Calculated properties

α-cristobalite silicon dioxide(001) surface (P4_12_12), t_film = 10.7 Å by RPBE -> E_vac − E_VBM 8.05 eV [observed: SiO2 (amorphous): ionisation energy 9.4 eV]